Simulation summary

Compound	Symmetry	Functional	Calculated density [g cm⁻³]	Average nearest-neighbor distance ⟨d<sub>NN</sub>⟩ [Å]	Cell parameter a [Å]	Unit-cell parameter b [Å]	Lattice parameter c [Å]	Cl–neighbour distance averaged over the 2 closest atoms [Å]
Tl4O4ClFI2	Fmm2	r2SCAN+D3(BJ)	7.256	2.365	7.566	8.368	17.20	2.640